First-principles data

At the PBE0-D3(BJ)//ωB97X-D3(BJ) level, the gas-phase dissociative electron attachment e⁻ + MoO2Cl(OH) → MoO2(OH) + Cl⁻ (remark: not checked against measurements) shows a 0 K thermochemical limit for the reaction of 0.75 eV.
According to HSE06 (relaxed in HSE06), F occupying the oxygen site in a-InGaZnO4 (Fermi level at the conduction band minimum, against ½F2 and ½O2) (remark: a learned potential made the glass; not checked against measurements; some sites trap no further electrons; some of its traps are shallow in r2SCAN, and may ionise in a larger cell) has a SD of E_form over sites (charge state -1) of 0.71 eV.
According to r2SCAN+rVV10, MoF6 adsorbed on fluorinated wurtzite ZnO(10-10), with 11.9 F per nm² (coverage 0.75 per nm², intact) (remark: not checked against measurements; partly dissociated, with a bond stretched by over 18%; the surface is metastable, as it has a lower form; at best metastable, as a reacted form is lower in r2SCAN+rVV10; a bond of the surface opens) has an E_ad (negative values indicate attraction to the surface) of -1.22 eV.
According to ωB97M-V//ωB97X-D3(BJ), the gas-phase dissociative ionization e⁻ + Mo(CNMe) → Mo + CNMe⁺ + 2 e⁻ (CNMe: methyl isocyanide) (remark: not checked against measurements; a ground state's spin is unsure) has a 0 K thermochemical limit for the reaction of 11.91 eV.
According to ωB97M-V without VV10//ωB97X-D3(BJ), gaseous SbCl5 (name: antimony pentachloride) has a dipole moment μ of 0.00 D.
At the PBEsol ΔSCF on r2SCAN+rVV10 geometries level, a C atom (bonded to 2 O and C, and to Ru of the surface) of intact adsorbed CF3COOH on pristine RuAl(110) (coverage 1.00 per nm²) (remark: its lab check passed, but had no case like this) shows a BE(C 1s) relative to the Fermi edge with single-line experimental calibration of 287.06 eV.
At the harmonic transition-state theory on rev-vdW-DF2 level, the loss of one H atom from adsorbed CH3CH2CH3 to the Mo(321) surface, leaving CH3CH2CH2* and H* (remark: this method missed its lab check on barriers) shows a log10 k_fwd (s⁻¹) at 200 °C of 8.9, a log10 k_fwd (s⁻¹) at 300 °C of 9.5, a log10 k_fwd (s⁻¹) at 400 °C of 10.0, a log10 of the reverse rate constant in s⁻¹ at 300 °C, per site at unit coverages of 0.8 and a log10 of the reactive sticking probability at 300 °C of -2.4.
According to r²SCAN, hafnia (HfO2) [P2_1/c, No. 14] (baddeleyite structure, axes a < b < c, β = 100°, in compression along [001], other stresses relaxed) (remark: the structure may change to another form before the highest stress; past the first instability in r2SCAN) has a compressive Cauchy stress at a compressive strain of 26% of 89.6 GPa, a compressive Cauchy stress at a compressive strain of 27% of 88.0 GPa, a compressive Cauchy stress at a compressive strain of 28% of 88.3 GPa and a compressive Cauchy stress at a compressive strain of 30% of 97.0 GPa.
At the r2SCAN+rVV10 level, the reaction Si-O + H2O → Si-OH + H-O of one molecule with one Si-O bond in amorphous SiO2 of ordinary density, built by bond switching (at one 1.62 Å bond picked for a low transition state, with the attacked Si bonded to 4 O, and the leaving O to 2 Si at an angle of 122° to the bond, at the transition state) (remark: the glass is a bond-switching model; the attacked bond doesn't fully break) shows a ν_imag (rest of the glass frozen) of 988 cm-1, a d(Si–O) between the attacked and leaving atoms of 1.79 Å, a Si(attacked)–O(molecule) distance of 1.79 Å, a distance between the attacking molecule's oxygen and the transferring hydrogen of 1.32 Å and a distance d(O–H) between the leaving and transferred atoms of 1.13 Å.
At the HSE06 ΔSCF on r2SCAN geometries level, an O atom (neighbours Ga at 1.95 Å (which has 4 O), Zn at 2.05 Å (4 O), Ga at 2.14 Å (3 O), Ga at 2.19 Å (5 O); 2.92 Å from the defect) at an O vacancy (charge 0; the missing O was bonded to 2 Ga and 1 Zn; nearest metals Ga at 1.5 Å, Ga at 1.8 Å, Ga at 3.2 Å, Zn at 3.3 Å and Zn at 3.4 Å) in amorphous In-Ga-Zn-O (In:Ga:Zn = 1:1:2) (remark: not checked against measurements; a learned potential made the glass; includes a lasting rearrangement of the glass) shows an O 1s binding energy relative to the average for oxygen in the defect-free film of 0.77 eV.
According to optB88-vdW//rev-vdW-DF2, an adlayer of iPr-dad on Co(0001) (1.33 nm² cell, iPr-dad: 1,4-diisopropyl-1,4-diazabutadiene) (remark: not checked against measurements) has an E_ads per adsorbate at 0.8 nm⁻² (average, negative = bound) of -2.59 eV, an E_ads per adsorbate at 1.5 nm⁻² (average, negative = bound) of -2.54 eV and an E_ads per adsorbate at 2.3 nm⁻² (average, negative = bound) of -1.98 eV.
According to transition-state theory on rev-vdW-DF2//r2SCAN+rVV10, the reaction [C5H7O2]* + HfCl4 → Cl* + [C5H7O2]HfCl3* at a full inhibitor layer of acetylacetone (enol) (bound by Hacac → C5H7O2* + ½ H2; 3.4 per nm²), less one molecule per cell, on bare TiN(100) (1.78 nm² cell, gas at 10 Pa) (remark: not checked against measurements; from a constrained structure, not a true saddle; the top may be a constrained point on the way into the layer; with estimated vibrations) has a decadic logarithm of the rate coefficient in s⁻¹ for reaction out of the adsorbed state at 250 °C of 12.9.
According to LC-ωPBE-D3(BJ)/SMD//B3LYP-D4, the Si-Si bond-breaking attack of OH⁻(aq) on the SiH2(OH)-SiF3 cluster model of silicon (3 further explicit waters, etchant at 1 mol/L, associative path) (remark: this method missed its lab check) has a ΔG of the reactant complex vs. separated reactants (25 °C) of -19.5 kJ mol⁻¹, a Gibbs free energy of the first transition state (Si-O bond formation and 2 H transfers) relative to the separated reactants at 25 °C of 29.2 kJ mol⁻¹, a Gibbs free energy of the first intermediate (adduct) relative to the separated reactants at 25 °C of -18.2 kJ mol⁻¹, a Gibbs free energy ΔG at 25 °C of the second transition state, in which the Si–Si bond breaks, referenced to infinitely separated reactants of -6.8 kJ mol⁻¹, a G(INT2) − G(separated reactants) at 25 °C (bond broken, new group on the center) of -42.1 kJ mol⁻¹ and a Gibbs energy of the third transition state relative to the separated reactants (2 Si-O bonds form and H transfer, 25 °C) of 1.9 kJ/mol.
At the ωB97M-V//ωB97X-D3(BJ) level, the gas-phase dissociative ionization e⁻ + SnBr3 → SnBr2 + Br⁺ + 2 e⁻ (remark: not checked against measurements) shows a 0 K thermochemical limit for the reaction of 13.09 eV.
At the GGA-PBEsol level, the coincidence interface of Si-terminated CoSi2(111) with N-terminated WC-type TaN(0001) (matched at 7:12 surface cells, rotated by 10.9°, TaN strained by -2.2% and -2.2%) (remark: not checked against measurements; an idealized interface; its electronic or magnetic state is unsure; a lower structure may exist; the clean interface may be only metastable) shows a work of separation for cleavage within the CoSi2, with its interfacial layer left attached of 3.22 J m-2.
According to r2SCAN ΔSCF on r2SCAN+rVV10 geometries, an O atom (bonded to Ru; accepting an H bond from O; one of 2 alike) of intact adsorbed RuO4 on hydroxylated monoclinic ZrO2 (-111) facet with 4.5 μ-OH groups per nm² (coverage 0.75 per nm²) (remark: not checked against measurements; a bond of the surface opens) has an O 1s BE shift, initial-state part (reference: O bonded to Ru in gas-phase RuO4) of -1.13 eV.